Calculated properties

Compound  Case  Theory  Remark  H-Si bond length (2 nearest Si atoms) [angstrom]  H–Si distance (3rd nearest Si atom) [angstrom]  4th shortest H–Si interatomic distance [angstrom]  5th shortest H–Si interatomic distance [angstrom]
silicon-I  interstitial hydrogen atom (H$_\text{i}$), net charge +1 e  DFT-PBEsol  rough, as it relaxed to another structure than r2SCAN's; that move may be an artifact of one k-point; rough, as its distortion may be an artifact of one k-point  1.61  2.75  2.86  2.98